Calculated properties

Formula; Symmetry; Functional; E_mix (ref. GaN and GaAs, both P63mc) [meV per atom]
Ga3As2N; Cmc21; PBEsol; 109.3
Ga2AsN; Cm; MACE-MPA-0+D3(BJ) (machine-learned potential); 242.2